First-principles data

- reaction Cu(hfac)(cod)* + O* → Cu(CF3C(O)CC(CF3)O)(cod)* + OH* on Cu(111), cod: 1,5-cyclooctadiene, hfac: hexafluoroacetylacetonate: optB88-vdW//rev-vdW-DF2 (remark: the same calculation in rev-vdW-DF2 missed its lab check; the barrier may be too low, as DFT didn't follow the whole path) activation barrier from the separately adsorbed reactants 0.54 eV
- bare NiSi(010), in the setting Pnma, whose b is the shortest axis, Cl atom (in Cl2Sn; bonded to Sn, and to Ni of the surface) of reacted SnCl4 (split into Cl2Sn (on Ni and Si) and 2 × Cl (on Si)), coverage 0.89 per nm²: RPBE ΔSCF on r2SCAN+rVV10 geometries (remark: not checked against measurements; the thin slab distorts; the surface is metastable, as it has a lower form; other products may be lower) core-level Cl 2p3/2 binding-energy shift (relative to Cl bonded to Sn in gaseous SnCl4, after adding the adsorbate-free surface's work function) -3.54 eV
- gaseous TeBr4⁻, doublet, anion of: tellurium tetrabromide: ωB97X-D3(BJ) zero-point energy 0.071 eV, lowest harmonic wavenumber 24 cm-1, highest harmonic wavenumber 209 cm-1
- (Ca, Hf)-codoped w-AlN with Ca on 16.7% and Hf on 16.7% of cation sites, stress-free, one quasi-random Al32Ca8Hf8N48 cell, uniform polarization reversal through the layered hexagonal structure: r2SCAN+rVV10 (remark: this method missed its lab check; real films switch at far lower fields) intrinsic coercive field from the path's steepest slope (forward) 20.3 MV/cm, intrinsic coercive field from the path's steepest slope (backward) 19.4 MV/cm
- pristine Mo(110), reaction Mo(CO)6 → Mo(CO)6* (between the inhibitors) at a full inhibitor layer of 2,2,6,6-tetramethyl-3,5-heptanedione (enol) (bound by Hthd → C11H19O2* + ½ H2; 1.3 per nm²), 1.54 nm² cell, gas at 10 Pa: transition-state theory on rev-vdW-DF2//r2SCAN+rVV10 (remark: not checked against measurements; from a constrained structure, not a true saddle; the top may be a constrained point on the way into the layer; with estimated vibrations) log10 of the net rate per site in s⁻¹, ignoring competing reactions (150 °C) 0.5, log10 of the net rate per site in s⁻¹, ignoring competing reactions (250 °C) 0.0, log10 of the net rate per site in s⁻¹, ignoring competing reactions (350 °C) -0.2
- pristine Ru(0001), tricarbonyl(trimethylenemethane)ruthenium adsorbed on a full inhibitor layer of methanethiol (bound by MeSH → CH3S* + ½ H2; 6.3 per nm²), 1.57 nm² cell, gas at 10 Pa: transition-state theory on rev-vdW-DF2//r2SCAN+rVV10 (remark: not checked against measurements; with estimated vibrations) log10 of the equilibrium fractional coverage by the intact molecule, ignoring reactions (250 °C) -11.7
- substitutional N at the O site in a-InGaZnO with In:Ga:Zn = 2:1:2, at an O site originally bonded to Zn at 1.97 Å, In at 2.04 Å, In at 2.09 Å, Fermi level at the conduction band minimum, against ½N2 and ½O2: HISS (remark: a learned potential made the glass; not checked against measurements, and a related check on crystals missed; one site in one model) formation energy (charge +1) 6.25 eV, formation energy (charge -1) 4.54 eV
- α-aluminum oxide, Hf-for-Al substitution, charge -1: r²SCAN Bader charge of Al (mean over 3 atoms 4.9 Å from the defect's centre) 2.51 e, Bader charge of O (mean over 3 atoms 5.2 Å from the defect's centre) -1.65 e